At the DFT-r2SCAN level, SiSe2 [I-42d] shows a magnetization M of 0.00 Bohr magnetons per atom.